gas-phase dissociative electron attachment e⁻ + ZrCl3(NEtMe) → ZrCl2(NEtMe)⁻ + Cl by r2SCAN-D4//ωB97X-D3(BJ) (remark: not checked against measurements) → thermochemical threshold energy at 0 K 4.42 eV
gas-phase dissociative electron attachment e⁻ + SnH2Et2 → SnH2Et⁻ + C2H5 by r2SCAN-D4//ωB97X-D3(BJ) (remark: not checked against measurements) → thermochemical threshold energy at 0 K 0.72 eV
the gas-phase dissociative electron attachment e⁻ + SiH3(NCO) → SiH3 + NCO⁻ by ωB97M-V//ωB97X-D3(BJ) (remark: not checked against measurements) → thermochemical threshold energy at 0 K 1.50 eV
F-loss channel forming BrF4⁻ in DEA to gaseous BrF5 by r2SCAN-D4//ωB97X-D3(BJ) (remark: not checked against measurements) → thermochemical threshold energy at 0 K -2.68 eV
dissociative electron ionisation of an isolated PtOCl2 molecule giving neutral PtOCl, Cl⁺ and 2 outgoing electrons by ωB97M-V//ωB97X-D3(BJ) (remark: not checked against measurements; a ground state's spin is unsure; spin-contaminated) → thermochemical threshold energy at 0 K 15.06 eV
dissociative electron attachment to gas-phase TaF5(THF) yielding F and TaF4(THF)⁻ as a loosely bound ion–neutral complex, thf: tetrahydrofuran by r2SCAN-D4//ωB97X-D3(BJ) (remark: not checked against measurements) → thermochemical threshold energy at 0 K 5.39 eV
gas-phase dissociative ionization e⁻ + WO2Me2 → W(O)Me2⁺ + O + 2 e⁻ by B2GP-PLYP-D3(BJ)//ωB97X-D3(BJ) (remark: not checked against measurements) → thermochemical threshold energy at 0 K 15.12 eV
the gas-phase dissociative electron attachment e⁻ + AuCl(CO) → AuCl⁻ + CO by r2SCAN-D4//ωB97X-D3(BJ) (remark: not checked against measurements) → thermochemical threshold energy at 0 K 0.45 eV
the gas-phase dissociative ionization e⁻ + LaBr2 → LaBr + Br⁺ + 2 e⁻ by ωB97M-V//ωB97X-D3(BJ) (remark: not checked against measurements; a ground state's spin is unsure; spin-contaminated) → thermochemical threshold energy at 0 K 16.17 eV
gas-phase EI fragmentation pathway MoO2(NH2)2 + e⁻ → [MoO2(NH2)]⁺ + NH2 + 2e⁻ by ωB97M-V//ωB97X-D3(BJ) (remark: not checked against measurements) → thermochemical threshold energy at 0 K 12.33 eV
gas-phase dissociative electron attachment e⁻ + Sc(vinyl)Cl2 → Sc(vinyl)Cl + Cl⁻ by ωB97M-V//ωB97X-D3(BJ) (remark: not checked against measurements) → thermochemical threshold energy at 0 K 1.64 eV
the gas-phase dissociative ionization e⁻ + CHClI → CClI + H⁺ + 2 e⁻ by PBE0-D3(BJ)//ωB97X-D3(BJ) (remark: not checked against measurements) → thermochemical threshold energy at 0 K 17.51 eV
the gas-phase dissociative electron attachment e⁻ + AlCl2(OMe) → AlCl(OMe)⁻ + Cl by ωB97M-V//ωB97X-D3(BJ) (remark: not checked against measurements) → thermochemical threshold energy at 0 K 3.05 eV
the gas-phase dissociative ionization e⁻ + Si(CH2tBu)Cl3 → Si(CH2tBu)Cl2 + Cl⁺ + 2 e⁻ by ωB97M-V//ωB97X-D3(BJ) (remark: not checked against measurements) → thermochemical threshold energy at 0 K 17.81 eV
gas-phase dissociative ionization e⁻ + IrCp(CO)(PMe3) → IrCp(CO)⁺ + PMe3 + 2 e⁻ by B2GP-PLYP-D3(BJ)//ωB97X-D3(BJ) (remark: not checked against measurements) → thermochemical threshold energy at 0 K 10.42 eV
gas-phase dissociative ionization e⁻ + SiH3(NHtBu) → SiH2(NHtBu)⁺ + H + 2 e⁻ by PBE0-D3(BJ)//ωB97X-D3(BJ) (remark: not checked against measurements) → thermochemical threshold energy at 0 K 9.89 eV
gas-phase ion-pair formation e⁻ + SiMe2(OMe)2 → SiMe(OMe)2⁺ + CH3⁻ + e⁻ by CCSD(T)//ωB97X-D3(BJ) (remark: not checked against measurements) → thermochemical threshold energy at 0 K 9.95 eV
dissociative electron ionisation of an isolated IrF(CO)2 molecule into Ir(CO)2⁺, atomic fluorine and 2 outgoing electrons by CCSD(T)//ωB97X-D3(BJ) (remark: not checked against measurements; a ground state's spin is unsure) → thermochemical threshold energy at 0 K 13.17 eV
gas-phase dissociative ionization e⁻ + GaMe3(PMe3) → GaMe3 + PMe3⁺ + 2 e⁻ by PBE0-D3(BJ)//ωB97X-D3(BJ) (remark: not checked against measurements) → thermochemical threshold energy at 0 K 8.40 eV
gas-phase dissociative ionization e⁻ + InCl2(NMe3) → InCl2 + NMe3⁺ + 2 e⁻ by r2SCAN-D4//ωB97X-D3(BJ) (remark: not checked against measurements) → thermochemical threshold energy at 0 K 8.61 eV
gas-phase dissociative ionization e⁻ + Cu(PMe3) → Cu⁺ + PMe3 + 2 e⁻ by CCSD(T)//ωB97X-D3(BJ) (remark: not checked against measurements) → thermochemical threshold energy at 0 K 8.69 eV
gas-phase dissociative ionization e⁻ + HfCp(OH)3 → Hf(OH)3 + Cp⁺ + 2 e⁻ by ωB97M-V//ωB97X-D3(BJ) (remark: not checked against measurements) → thermochemical threshold energy at 0 K 12.50 eV
the gas-phase dissociative ionization e⁻ + ZnH(SiH3) → ZnH + SiH3⁺ + 2 e⁻ by r2SCAN-D4//ωB97X-D3(BJ) (remark: not checked against measurements) → thermochemical threshold energy at 0 K 11.11 eV
O⁻ production by DEA to gas-phase SO2Br with SOBr as the neutral fragment by PBE0-D3(BJ)//ωB97X-D3(BJ) (remark: not checked against measurements) → thermochemical threshold energy at 0 K 2.34 eV